Simulation summary

amorphous Al2O3 with 7.2 OH per nm², Al atom (in C2H6Al; bonded to 2 C, and to 2 O of the surface) of the adsorbed product of the step O-H* + AlMe3 → O-AlMe2* + CH4, coverage 0.90 per nm² by r2SCAN+rVV10 (remark: one small patch, and a learned potential made the glass; the surface is metastable, as it has a lower form; the product may have lower forms) => d(Al–C) 1.96 angstrom, d_min(Al_ads–O_surf) 1.81 angstrom, longest Al–O(surf) bond length 1.84 angstrom, Δz above the uppermost heavy atom of the adsorbate-free surface -0.4 angstrom
TiCl4 on Al-terminated Al3Ti(110) with a preadsorbed CH3CH(CH2)CH3 density of 3.6 × 10¹⁴ cm⁻², A = 1.4 nm² by optB88-vdW//rev-vdW-DF2 (remark: the same calculation in rev-vdW-DF2 missed its lab check on clean surfaces; it binds differently on the clean surface) => ΔΔE_ads vs. clean surface (positive = weaker binding) 1.55 eV
Mo on the Si site at the coincidence interface between tetragonal WSi2(110) and Ti-terminated TiN(111), one solute per 0.71 nm² of interface, lattice-matched at 4:9 surface cells with a 0.2° twist, mismatch strain of 1.2% and 0.4% taken up by TiN by r2SCAN meta-GGA (remark: this method missed its lab check; an idealized interface, with no sites tried inside the TiN; the conductor would break within itself first) => Rice-Wang embrittlement energy per solute atom, signed negative for embrittlers and positive for cohesion enhancers, solute ending up on the TiN fracture surface 2.01 eV, change in work of separation per unit area, solute on the TiN fracture surface 0.45 J m⁻²
single Ti atom on freestanding pristine monolayer 1H-MoSe2 by rev-vdW-DF2 on r2SCAN+rVV10 geometries (remark: not checked against measurements; the saddle is unconfirmed; a trap on the path costs more to leave; the highest hop lies on one face, not in the crossing; assumes that the spin changes freely) => ΔE‡ for passage through the sheet, relative to the landing site 0.31 eV